hydroxylated monoclinic HfO2(-111), with 2.3 terminal OH and 2.3 bridging OH per nm², N atom (in C12H30HfN3; bonded to 2 C and Hf) of the adsorbed product of the step O-H* + Hf(NEt2)4 → O-Hf(NEt2)3* + HNEt2, coverage 0.76 per nm² by PBEsol ΔSCF on r²SCAN+rVV10 geometries (remark: not checked against measurements; the product may have lower forms) -> core-level N 1s binding-energy shift (relative to N bonded to 2 C and Hf in gaseous Hf(NEt2)4) -0.16 eV